First-principles data

## clean (110) facet of W, reaction SiH3(NSi2H6) → SiH2(NSi2H6)* + H* at a full inhibitor layer of aniline (bound by aniline → C6H6N* + ½ H2; 2.0 per nm²), less one molecule per cell,, simulation cell cross-section 1.48 nm²
r2SCAN+rVV10 results
d_TS(Si–H), reacting atoms: 2.02 Å
d_TS(Si–W), reacting atoms: 2.52 Å
d_TS(H–W), reacting atoms: 1.78 Å